Compound	Symmetry	Case	Theory	Remark	Result
Ti_Ta substitutional defect in amorphous Ta50Si20N30	-	mean over sites	RPBE on r²SCAN geometries	not checked against measurements; a learned potential made the glass	E_f of the substitutional defect relative to bulk Ti and bulk Ta -0.73 eV
amorphous Ga-Zn-O with Ga:Zn = 1:1	-	90 O atoms, defect-free, quenched sample 2	DFT (r2SCAN)	not checked against measurements; a learned potential made the glass	mean O 1s core-level binding-energy shift in the initial-state approximation for the 29 sites coordinated by 2 Ga and 1 Zn, referenced to the mean of all O sites -0.03 eV; mean O 1s core-level binding-energy shift in the initial-state approximation for the 11 sites coordinated by 2 Ga and 2 Zn, referenced to the mean of all O sites 0.35 eV; initial-state O 1s core-level shift (CLS) from the mean binding energy of all O sites, averaged over the 11 with 3 Ga nearest neighbours 0.29 eV; mean O 1s core-level binding-energy shift in the initial-state approximation for the 18 sites coordinated by 1 Ga and 2 Zn, referenced to the mean of all O sites -0.39 eV; mean O 1s core-level binding-energy shift in the initial-state approximation for the 12 sites coordinated by 1 Ga and 3 Zn, referenced to the mean of all O sites 0.08 eV; initial-state O 1s core-level shift (CLS) from the mean binding energy of all O sites, averaged over the 5 with 4 Zn nearest neighbours -0.07 eV
amorphous In-Zn-O with In:Zn = 1:2	-	O atom (bonded to 1 In and 3 Zn at 1.90 to 2.37 Å), defect-free, quenched sample 2	LAK on r²SCAN geometries	such values missed their lab check; a learned potential made the glass	¹⁷O quadrupolar coupling constant C_Q -2.90 MHz
the aqueous conversion of [CeCl2(H2O)6]²⁺ (square antiprismatic, singlet) to [CeCl2(H2O)7]²⁺ (tricapped trigonal prismatic, singlet)	-	balanced by liquid water	r²SCAN-D4/SMD//B3LYP-D4 with no outer waters	not checked against measurements	ΔG⦵ at 25 °C 7.4 kJ mol⁻¹
the gas-phase dissociative ionization e⁻ + AlMe2(Me-amd) → AlMe(Me-amd)⁺ + CH3 + 2 e⁻	-	Me-amd: N,N'-dimethylacetamidinato	PBE0-D3(BJ)//ωB97X-D3(BJ)	not checked against measurements	thermochemical threshold E_th(0 K) 8.48 eV
gas-phase oxidative insertion of Rh(cod)(acac) into H2 to form RhH2(cod)(acac)	-	acac: acetylacetonate, cod: 1,5-cyclooctadiene	transition-state theory with Eckart tunneling on PW6B95-D3(BJ)//ωB97X-D3(BJ)	the same calculation in ωB97M-V missed its lab check on rates; may be far slower at low pressure	log10(k_∞/cm³ molecule⁻¹ s⁻¹) at 100 °C -25.0; log10(k_∞/cm³ molecule⁻¹ s⁻¹) at 200 °C -22.3; log10(k_∞/cm³ molecule⁻¹ s⁻¹) at 300 °C -20.4; log10(k_∞/cm³ molecule⁻¹ s⁻¹) at 400 °C -19.1
gas-phase ligand exchange between MoCl4 and SiH2Cl2 to form MoHCl3 and SiHCl3	-	-	r²SCAN-D4//ωB97X-D3(BJ)	not checked against measurements	ΔH_r(T = 298 K) 17.5 kJ mol⁻¹
Ti4P3	I-43d	r2SCAN structure	HSE06 + Boltzmann transport with a constant mean free path	not checked against measurements	three-axis average of the transverse orbital MR at a field-mean free path product of 100 T nm 1.5 %; three-axis average of the transverse orbital MR at a field-mean free path product of 1000 T nm 34 %; longitudinal orbital magnetoresistance Δρ/ρ at Bℓ = 100 T nm, averaged over three axes 0.95 %; longitudinal orbital magnetoresistance Δρ/ρ at Bℓ = 1000 T nm, averaged over three axes 23 %
gas-phase reaction Si(CH3)3(OC(CF3)(CHC(CF3)(O))) → Si(CH2)(CH3)(OC(CF3)(CHC(CF3)(O))) + CH4	-	-	ωB97M(2)//PBE0-D3(BJ)	the same calculation in ωB97M-V missed its lab check on main-group barriers	ΔH‡(298 K), single step 350.2 kJ mol⁻¹
H-covered Ge(110) surface, apart from the reacting sites	-	reaction Ge2H6(g) → Ge2H5* + H* (dissociative adsorption) at two bonded surface atoms (bare Ge and bare Ge), 1.36 nm² cell	r²SCAN+rVV10	-	ZPE correction to the activation barrier, relative to the adsorbed state -0.03 eV; ZPE correction to the apparent activation barrier, measured from the separated reactants -0.03 eV; ZPE contribution to the adsorption energy of the precursor state before reaction 0.00 eV; zero-point vibrational energy (ZPVE) correction to the reaction energy of the product relative to the separated reactants 0.04 eV
Si0.5Ge0.5(100)-(2×1), with one H on each dimer atom	-	etch step (*Ge)2(*GeH)SiH + Cl2(g) → (*Ge)2SiHCl + *GeHCl (Cl2 breaking the Si-Ge dimer bond), at a site where one Si atom starts bonded to H at 1.49, Ge at 2.38, Ge at 2.39, Ge at 2.44 Å, 1.22 nm² cell	HSE06-D3(BJ)//r²SCAN+rVV10	r2SCAN+rVV10 missed its lab check on barriers; a lower path may exist; one random arrangement of the alloy	activation barrier relative to the adsorbed state 0.48 eV; E_TS − E_separated reactants 0.24 eV; transition-state energy relative to the final state, E_TS − E_FS 3.44 eV; maximum energy climb along the reaction path, from any state to a later one 0.48 eV
Co	Fm-3m	Ru on Co's site	DFT-PBEsol	the same calculation in RPBE missed its lab check	triply degenerate eigenvalue of the elastic dipole tensor (> 0 for dilatation of the crystal) 6.2 eV
Al(C2H5)I* → Al(C2H5)* + I* on the Al-terminated θ-CuAl2(001) surface	-	-	RPBE//rev-vdW-DF2	the saddle has no imaginary mode on a rigid slab	barrier height from the adsorbed reactant to the transition state 0.23 eV
reaction SiH2I2* → SiH2I* + I* on Si-terminated PtSi(011) (axes b < a < c) precovered with 3.8 CH2CHCH2 per nm²	-	1.58 nm² cell	harmonic transition-state theory on RPBE//rev-vdW-DF2	the barrier may be too high, as the path starts above the reactants' lowest state; the reactant is unbound in this method, so this means little	log10 k_f(200 °C) in s⁻¹ 0.1; log10 k_f(300 °C) in s⁻¹ 2.3; log10 k_f(400 °C) in s⁻¹ 3.8
β-N4Si3	P63/m, no. 176	N_i center, net spin 1 μB at charge 0 and 0 μB at charge -1, in a metastable form at charge 0	HSE06 + one-dimensional multiphonon theory	from an extrapolated curve; near or past the s-wave limit, so it only shows fast capture; such values missed their lab check badly, and real capture can be far faster	direct MPE hole capture cross section at 300 K (initial charge -1) 5.5e-14 cm²; direct MPE hole capture cross section at 150 K (initial charge -1) 1e-13 cm²; direct MPE hole capture cross section at 450 K (initial charge -1) 4e-14 cm²; direct multiphonon rate coefficient for hole capture at T = 300 K into the defect with initial charge q = -1 6.4e-07 cm³/s; activation energy of the hole capture cross section near 300 K for charge state -1 -0.02 eV
isolated system of one neutral helium atom and one neutral sulfur atom	-	lowest electronic state found, relative to the separate atoms	scalar-relativistic LDA	not checked against measurements	interatomic potential energy U(r) at r = 0.25 Å 534.9 eV; interatomic potential energy U(r) at r = 0.3 Å 381.0 eV; interatomic potential energy U(r) at r = 0.35 Å 279.2 eV; interatomic potential energy U(r) at r = 0.4 Å 206.4 eV; interatomic potential energy U(r) at r = 0.45 Å 153.0 eV; interatomic potential energy U(r) at r = 0.5 Å 113.5 eV
Ga vacancy near the interface of Al2O3 on GaN(0001)	-	4.2 Å into the GaN from interface 2, the N face, (000-1), of GaN against Al2O3, at a site bonded to 4 N	HISS	one site in one model; the defect moves or rebonds away from this site; includes a wider rearrangement of the stack; not converged with the cell's size; a broken-symmetry spin state; the same calculation in HSE06 missed its lab check	U_eff (q = +2) -0.53 eV; U_eff (q = +1) 0.25 eV
amorphous In-Ga oxide (In:Ga = 1:1)	-	Ga atom (bonded to 4 O; 2.99 Å from the defect) at an O vacancy holding one H (charge +1; as H on metal; the missing O was bonded to 1 In and 2 Ga; nearest metals Ga at 1.8 Å, In at 2.0 Å, Ga at 2.7 Å, Ga at 3.0 Å and In at 3.2 Å)	LAK on r²SCAN geometries	such values missed their lab check; a learned potential made the glass	⁷¹Ga C_Q 10.0 MHz
dimerized Si(100)-(2×1) with one terminal Si-Cl bond per dimer atom	-	etch step (*Si)2SiCl2 + HF(g) → (*Si)SiCl2F + *SiH (HF breaking the Si-Si back bond; once the site has reacted with 1 Cl2), 1.18 nm² cell	HSE06-D3(BJ)//r²SCAN+rVV10	r2SCAN+rVV10 missed its lab check on barriers; includes the strain of a crowded layer	activation barrier relative to the adsorbed reactants 1.25 eV; energy of the transition state with respect to the infinitely separated reactants 1.11 eV; back-reaction barrier 2.71 eV; ΔE‡_overall (maximum of E_j − E_i with state j after state i) 1.25 eV
monoanion [VO(OH)3(H2O)]⁻ in water solution	-	trigonal bipyramidal, doublet	ωB97M-V/SMD//B3LYP-D4 with 12 explicit outer waters	-	average total IAO charge on the outer-sphere water molecules -0.32 e
a-SiBCN (8 at.% H, Si28B24N54C8H10 supercell)	-	reaction B-C + NH3 → B-NH2 + H-C of one molecule with one B-C bond, at one 1.57 Å bond picked as typical, with the attacked B bonded to 2 N and 1 C, and the leaving C to 2 B and 2 Si at angles of 108°, 113° and 114° to the bond	transition-state theory on r²SCAN+rVV10	not checked against measurements; the glass is a bond-switching model; this glass's gap and easiest reactions may be those of defects; may be several orders of magnitude too high; no tunnelling or back reaction	decadic logarithm of the rate coefficient in s⁻¹ for a molecule in the site neighbouring the bond at 25 °C -20.6; base-10 logarithm of the per-bond reaction rate in s⁻¹ under equilibrium with the gas phase (p = 1 bar, T = 25 °C) -25.8
Zr-Ir compound ZrIr	Cmcm, no. 63	(101) top surface, current in that plane and perpendicular to [10-1], single crystal with fully diffuse surfaces	r²SCAN + a Boltzmann size-effect model	not checked against measurements; its bulk resistivity comes from a calculation that missed its lab check	film resistivity ρ at t = 5 nm, T = 295 K 95.8 micro-ohm cm; film resistivity ρ at t = 10 nm, T = 295 K 70.9 micro-ohm cm; film resistivity ρ at t = 20 nm, T = 295 K 56.6 micro-ohm cm
MgO (magnesium oxide)	-	P_O center, charge -1	DFT (r2SCAN)	such values missed their lab check	initial-state O 1s core-level binding-energy shift relative to the perfect crystal, averaged over 9 atoms 3.1 Å from the defect center -0.61 eV
polar orthorhombic (Pca21) ZrO2 with Ca on 3.12% of the cation sites and compensating vacancies on 1.56% of the O sites	-	(111) film at 0% biaxial strain, one quasi-random Zr31CaO63 cell, uniform polarization reversal with oxygen crossing the cation planes, through Pbcm	r²SCAN+rVV10	not checked against measurements	ΔE_sw (switching barrier) 133.4 meV per formula unit; energy difference between the reversed and initial states at fixed dopant positions -0.1 meV per formula unit; c-axis spontaneous polarization, half the polarization change on switching 65.3 μC/cm²; out-of-plane spontaneous polarization 38.1 μC/cm²